First-principles data

[scalar-relativistic Hartree-Fock] isolated neutral Rb–Cs diatomic system, lowest-lying state found, measured from the free-atom dissociation limit (remark: not checked against measurements): pair interaction energy at an interatomic distance of 2.4 Å = 4.861 eV, pair interaction energy at an interatomic distance of 2.6 Å = 3.044 eV, pair interaction energy at an interatomic distance of 2.8 Å = 1.991 eV, pair interaction energy at an interatomic distance of 3 Å = 1.363 eV, pair interaction energy at an interatomic distance of 3.25 Å = 0.888 eV, pair interaction energy at an interatomic distance of 3.5 Å = 0.590 eV
[scalar-relativistic CCSD(T)] isolated neutral Rb–Ta diatomic system, lowest-lying state found, measured from the free-atom dissociation limit (remark: not checked against measurements; lacks spin-orbit coupling, which matters here): pair interaction energy at an interatomic distance of 1.1 Å = 146.4 eV, pair interaction energy at an interatomic distance of 1.2 Å = 97.01 eV, pair interaction energy at an interatomic distance of 1.3 Å = 65.39 eV, pair interaction energy at an interatomic distance of 1.4 Å = 44.07 eV, pair interaction energy at an interatomic distance of 1.5 Å = 29.88 eV, pair interaction energy at an interatomic distance of 1.6 Å = 20.30 eV